Q: What does GGA-PBEsol give for Li$_{6}$S$_{2}$Se (No. 139)?
A: The elastic stiffness c13 is 19.84 GPa, the elastic stiffness c33 is 79.79 GPa, the elastic stiffness c44 is 31.74 GPa, the polycrystalline Poisson's ratio ν (Hill average) is 0.191, the longitudinal wave velocity of the polycrystalline aggregate is 6.143 km s⁻¹ and the transverse sound velocity v$_{t}$ of the polycrystalline aggregate is 3.798 km s⁻¹.

Task: estimate the GGA-PBEsol result for NaTlS (P3m1).
Answer: elastic stiffness c13 11.26 GPa, elastic stiffness c33 26.53 GPa, elastic stiffness c44 5.58 GPa, polycrystalline Poisson's ratio ν (Hill average) 0.307, longitudinal wave velocity of the polycrystalline aggregate 2.296 km s⁻¹ and transverse sound velocity v$_{t}$ of the polycrystalline aggregate 1.211 km s⁻¹

Q: What does HSE give for Zr$_{2}$InAl (No. 123)?
A: The elastic stiffness c13 is 65.06 GPa, the elastic stiffness c33 is 169.0 GPa, the elastic stiffness c44 is 84.18 GPa, the polycrystalline Poisson's ratio ν (Hill average) is 0.262, the longitudinal wave velocity of the polycrystalline aggregate is 5.253 km s⁻¹ and the transverse sound velocity v$_{t}$ of the polycrystalline aggregate is 2.983 km s⁻¹.

Q: What does GGA-PBEsol give for AuAg$_{2}$In (No. 123)?
A: The elastic stiffness c13 is 99.12 GPa, the elastic stiffness c33 is 136.0 GPa, the elastic stiffness c44 is 36.39 GPa and the polycrystalline Poisson's ratio ν (Hill average) is 0.396.

Q: What does GGA-PBEsol give for Ca$_{2}$SnS$_{3}$ (No. 164)?
A: The elastic stiffness c13 is 44.40 GPa, the elastic stiffness c33 is 102.2 GPa, the elastic stiffness c44 is 49.27 GPa, the polycrystalline Poisson's ratio ν (Hill average) is 0.250, the longitudinal wave velocity of the polycrystalline aggregate is 5.585 km s⁻¹ and the transverse sound velocity v$_{t}$ of the polycrystalline aggregate is 3.224 km s⁻¹.

Task: estimate the GGA-PBEsol result for RbBe$_{4}$As$_{3}$ (No. 123).
Answer: elastic stiffness c13 21.73 GPa, elastic stiffness c33 72.78 GPa, elastic stiffness c44 29.29 GPa, polycrystalline Poisson's ratio ν (Hill average) 0.215, longitudinal wave velocity of the polycrystalline aggregate 4.796 km s⁻¹ and transverse sound velocity v$_{t}$ of the polycrystalline aggregate 2.890 km s⁻¹

Q: What does GGA-PBEsol give for VAu$_{3}$ (No. 123) (remark: not the ground state; doubtful)?
A: The elastic stiffness c13 is 161.5 GPa, the elastic stiffness c33 is 225.6 GPa, the elastic stiffness c44 is 55.18 GPa, the direction-averaged ω$_{p}$ is 5.663 eV, the free-carrier plasma energy in the ab plane is 6.202 eV and the c-axis unscreened plasma energy is 4.393 eV.

Task: estimate the SOGGA11 result for SrBeSbH (No. 156).
Answer: elastic stiffness c13 17.92 GPa, elastic stiffness c33 69.47 GPa, elastic stiffness c44 33.77 GPa, polycrystalline Poisson's ratio ν (Hill average) 0.178, longitudinal wave velocity of the polycrystalline aggregate 4.460 km s⁻¹ and transverse sound velocity v$_{t}$ of the polycrystalline aggregate 2.792 km s⁻¹

Q: What does GGA-PBEsol give for In$_{2}$Al$_{5}$As$_{5}$Sb$_{2}$ (No. 160)?
A: The elastic stiffness c13 is 33.35 GPa, the elastic stiffness c33 is 118.7 GPa, the elastic stiffness c44 is 27.39 GPa, the polycrystalline Poisson's ratio ν (Hill average) is 0.278, the calculated Vickers hardness (empirical relation) is 4.774 GPa and the longitudinal wave velocity of the polycrystalline aggregate is 4.795 km s⁻¹.

Q: What does GGA-PBEsol give for LaPtAs (P-6m2)?
A: The elastic stiffness c13 is 63.26 GPa, the elastic stiffness c33 is 137.0 GPa, the elastic stiffness c44 is 42.66 GPa, the direction-averaged ω$_{p}$ is 2.721 eV, the free-carrier plasma energy in the ab plane is 2.834 eV and the c-axis unscreened plasma energy is 2.479 eV.

Task: estimate the HSE result for VGeSb (No. 107).
Answer: elastic stiffness c13 73.54 GPa, elastic stiffness c33 204.3 GPa, elastic stiffness c44 115.9 GPa, polycrystalline Poisson's ratio ν (Hill average) 0.180, longitudinal wave velocity of the polycrystalline aggregate 5.701 km s⁻¹ and transverse sound velocity v$_{t}$ of the polycrystalline aggregate 3.562 km s⁻¹

Task: estimate the HSE result for HfPtPdZn (I-4m2).
Answer: elastic stiffness c13 155.7 GPa, elastic stiffness c33 272.6 GPa, elastic stiffness c44 81.85 GPa and polycrystalline Poisson's ratio ν (Hill average) 0.357

Task: estimate the GFN1-xTB (tight binding) result for B2NP (P-4m2).
Answer: elastic stiffness c13 135.2 GPa, elastic stiffness c33 456.6 GPa, elastic stiffness c44 220.5 GPa, polycrystalline Poisson's ratio ν (Hill average) 0.181, calculated Vickers hardness (empirical relation) 28.81 GPa and longitudinal wave velocity of the polycrystalline aggregate 12.53 km s⁻¹

Task: estimate the GGA-PBEsol result for TiRuAuSn (No. 119).
Answer: elastic stiffness c13 148.8 GPa, elastic stiffness c33 263.8 GPa, elastic stiffness c44 39.45 GPa, direction-averaged ω$_{p}$ 3.381 eV, free-carrier plasma energy in the ab plane 3.548 eV and c-axis unscreened plasma energy 3.020 eV

Q: What does GGA-PBEsol give for MgAgZn$_{2}$ (No. 139)?
A: The elastic stiffness c13 is 70.56 GPa, the elastic stiffness c33 is 97.55 GPa, the elastic stiffness c44 is 47.41 GPa, the direction-averaged ω$_{p}$ is 7.406 eV, the free-carrier plasma energy in the ab plane is 8.020 eV and the c-axis unscreened plasma energy is 5.992 eV.

Task: estimate the BEEF-vdW result for TaPt (P4/mmm).
Answer: elastic stiffness c13 166.5 GPa, elastic stiffness c33 405.8 GPa, elastic stiffness c44 148.3 GPa, polycrystalline Poisson's ratio ν (Hill average) 0.297, longitudinal wave velocity of the polycrystalline aggregate 4.530 km s⁻¹ and transverse sound velocity v$_{t}$ of the polycrystalline aggregate 2.434 km s⁻¹

Task: estimate the BEEF-vdW result for Ca$_{2}$PtH$_{4}$ (No. 139).
Answer: elastic stiffness c13 23.85 GPa, elastic stiffness c33 104.1 GPa, elastic stiffness c44 23.38 GPa, polycrystalline Poisson's ratio ν (Hill average) 0.240, longitudinal wave velocity of the polycrystalline aggregate 4.078 km s⁻¹ and transverse sound velocity v$_{t}$ of the polycrystalline aggregate 2.385 km s⁻¹

Q: What does GGA-PBEsol give for CrMoPd$_{8}$ (No. 83) (remark: not the ground state)?
A: The elastic stiffness c13 is 172.7 GPa, the elastic stiffness c33 is 273.9 GPa, the elastic stiffness c44 is 116.2 GPa, the largest single-site spin moment (m$_{max}$) is 2.759 μ_B, the polycrystalline Poisson's ratio ν (Hill average) is 0.322 and the longitudinal wave velocity of the polycrystalline aggregate is 5.239 km s⁻¹.

Q: What does HSE give for BaEu4La (P4/mmm)?
A: The elastic stiffness c13 is 10.58 GPa, the elastic stiffness c33 is 16.22 GPa, the elastic stiffness c44 is 11.35 GPa, the largest single-site spin moment (m$_{max}$) is 7.278 μ_B, the polycrystalline Poisson's ratio ν (Hill average) is 0.263 and the longitudinal wave velocity of the polycrystalline aggregate is 2.149 km s⁻¹.

Task: estimate the GGA-PBEsol result for Sc$_{6}$InGaN$_{8}$ (No. 160).
Answer: elastic stiffness c13 101.3 GPa, elastic stiffness c33 414.8 GPa, elastic stiffness c44 110.5 GPa, polycrystalline Poisson's ratio ν (Hill average) 0.245, longitudinal wave velocity of the polycrystalline aggregate 8.495 km s⁻¹ and transverse sound velocity v$_{t}$ of the polycrystalline aggregate 4.937 km s⁻¹

Q: What does GGA-PBEsol give for RbAg$_{3}$Te$_{2}$ (No. 164)?
A: The elastic stiffness c13 is 9.76 GPa, the elastic stiffness c33 is 11.52 GPa, the elastic stiffness c44 is 12.42 GPa, the polycrystalline Poisson's ratio ν (Hill average) is 0.249, the longitudinal wave velocity of the polycrystalline aggregate is 2.107 km s⁻¹ and the transverse sound velocity v$_{t}$ of the polycrystalline aggregate is 1.218 km s⁻¹.

Task: estimate the GGA-PBEsol result for Be$_{2}$CuInTe$_{4}$ (No. 121).
Answer: elastic stiffness c13 42.99 GPa, elastic stiffness c33 81.53 GPa, elastic stiffness c44 36.66 GPa, polycrystalline Poisson's ratio ν (Hill average) 0.285, longitudinal wave velocity of the polycrystalline aggregate 4.030 km s⁻¹ and transverse sound velocity v$_{t}$ of the polycrystalline aggregate 2.211 km s⁻¹

Q: What does HSE give for FeRh2In (P4/mmm)?
A: The elastic stiffness c13 is 152.3 GPa, the elastic stiffness c33 is 251.0 GPa, the elastic stiffness c44 is 104.2 GPa, the largest single-site spin moment (m$_{max}$) is 3.746 μ_B and the polycrystalline Poisson's ratio ν (Hill average) is 0.308.

Q: What does GGA-PBEsol give for CoB (No. 194)?
A: The elastic stiffness c13 is 236.5 GPa, the elastic stiffness c33 is 409.8 GPa, the elastic stiffness c44 is 192.7 GPa, the polycrystalline Poisson's ratio ν (Hill average) is 0.293, the longitudinal wave velocity of the polycrystalline aggregate is 8.262 km s⁻¹ and the transverse sound velocity v$_{t}$ of the polycrystalline aggregate is 4.469 km s⁻¹.